According to HSE06 on r2SCAN geometries, a Zn atom (neighbours O at 1.93, 2.01 and 2.11 Å; H at 1.78 Å; nearest metal Ga at 2.79 Å; 1.66 Å from the defect) at an O vacancy holding one H (charge -1; as H on metal; the missing O was bonded to 2 In, 1 Ga and 1 Zn; nearest metals Zn at 1.7 Å, Ga at 1.7 Å, In at 2.0 Å, In at 2.3 Å and Zn at 3.2 Å) in amorphous InGaZnO<sub>4</sub> generated with a cooling rate of 3 K/ps (remark: such values missed their lab check; a learned potential made the glass; it may ionize in a larger cell; metals trap two of the electrons, and in HSE06 such forms are almost never as stable as charge +1) has a zinc-67 quadrupolar coupling C_Q of 16.5 MHz and a quadrupolar asymmetry of 0.67.